Calculated properties

ωB97M-V/C-PCM//B3LYP-D4 gives the aqueous cleavage of the Si-O bond of Si(OH)3-OSi(OH)3 (a cluster model of SiO2) by water (no further explicit waters, etchant at 1 mol/L, associative path) (remark: this method missed its lab check; the change with temperature is unreliable) a decadic logarithm of the Eyring–Polanyi rate per bond in s⁻¹ at 80 °C in neat water of -8.5 and a decadic logarithm of the Eyring–Polanyi rate per bond in s⁻¹ at 160 °C in neat water of -5.6.